LDA run on SnS-type Janus monolayer PbSnS2 having Sn–S atoms on the top face and Pb–S atoms on the bottom face, optimized after seeding polar displacements (remark: not checked against measurements) finished: effective charge from the dipole moment per metal atom divided by its polar displacement = 4.9 e